Calculated properties

crystal  symmetry  method  result
ZrTa(PO4)3  R3c  r2SCAN meta-GGA  computed logarithmic volume derivative of the minimum direct bandgap -2.61 eV; bulk modulus 79.1 GPa
K6InSn2  R-3m  r2SCAN meta-GGA  principal component of the electric field gradient at the indium site -17.8 ×10²¹ V/m²; η_Q(In) 0.00; absolute value of the nuclear quadrupole coupling constant of indium 332 MHz; In NQR frequency ν_NQR (highest line) 55.3 MHz; principal component of the electric field gradient at the tin site 9.81 ×10²¹ V/m²; η_Q(Sn) 0.00